DFT results

## Ru7Ir (P-6m2)
DFT (r2SCAN) results
density: 13.69 g/cm³
mean distance to the nearest neighbour: 2.643 Å
lattice constant a: 2.710 Å
lattice constant c: 17.15 Å
mean distance from the Ir site to its 12 nearest neighbours: 2.701 Å

## ReMo3SSe7 (P3m1)
rVV10 results
density: 7.016 g/cm³
mean distance to the nearest neighbour: 2.546 Å
lattice constant a: 3.341 Å
lattice constant c: 25.93 Å
mean distance from the Re site to its 6 nearest neighbours: 2.555 Å

## In3GaP3Bi (Cm)
DFT (r2SCAN) results
density: 5.512 g/cm³
mean distance to the nearest neighbour: 2.528 Å
lattice constant a: 14.04 Å
lattice constant b: 4.218 Å
lattice constant c: 7.393 Å
β of the conventional cell: 99.65 °

## PbCd2HgSe4 (Aem2, #39)
hybrid DFT (HSE06) results
density: 6.212 g/cm³
mean distance to the nearest neighbour: 2.706 Å
lattice constant a: 8.977 Å
lattice constant b: 8.989 Å
lattice constant c: 12.57 Å

## Ca2CrAs3 (P-1, #2)
DFT (PBEsol) results
density: 4.590 g/cm³
mean distance to the nearest neighbour: 2.501 Å
lattice constant a: 6.084 Å
lattice constant b: 6.148 Å
lattice constant c: 7.923 Å
mean distance from the As site to its first shell of neighbours: 2.296 Å

## Hf3TiP4 (P-3m1)
DFT (r2SCAN) results
density: 8.481 g/cm³
mean distance to the nearest neighbour: 2.554 Å
lattice constant a: 3.624 Å
lattice constant c: 24.35 Å

## Fe2VCSn (P4/mmm, #123)
DFT (r2SCAN) results
remark: not the ground state
density: 7.795 g/cm³
mean distance to the nearest neighbour: 2.137 Å
lattice constant a: 3.918 Å
lattice constant c: 4.070 Å
mean distance from the V site to its 2 nearest neighbours: 2.035 Å

## TiNb2Ge2 (P4/mbm, #127)
DFT (r2SCAN) results
density: 7.671 g/cm³
mean distance to the nearest neighbour: 2.591 Å
lattice constant a: 6.782 Å
lattice constant c: 3.567 Å
mean distance from the Ge site to its 9 nearest neighbours: 2.663 Å

## Pb2SnSi3C6 (P1, #1)
DFT (r2SCAN) results
density: 6.816 g/cm³
mean distance to the nearest neighbour: 1.833 Å
lattice constant a: 5.758 Å
lattice constant b: 5.909 Å
lattice constant c: 6.047 Å
mean distance from the Pb site to its 3 nearest neighbours: 2.355 Å

## Mn4Sb2AsP (P-3m1)
DFT (r2SCAN) results
density: 6.602 g/cm³
mean distance to the nearest neighbour: 2.584 Å
lattice constant a: 3.971 Å
lattice constant c: 10.48 Å
mean distance from the Mn site to its first shell of neighbours: 2.607 Å

## CdB2C8N8 (P-3m1, #164)
rev-vdW-DF2 results
density: 1.832 g/cm³
mean distance to the nearest neighbour: 1.266 Å
lattice constant a: 7.780 Å
lattice constant c: 5.916 Å
mean distance from the Cd site to its 6 nearest neighbours: 2.331 Å

## LuPd3Au (P1, #1), P1 ordering, 44% unlike pairs
DFT (r2SCAN) results
density: 13.49 g/cm³
mean distance to the nearest neighbour: 2.817 Å
lattice constant a: 4.987 Å
lattice constant b: 4.999 Å
lattice constant c: 7.639 Å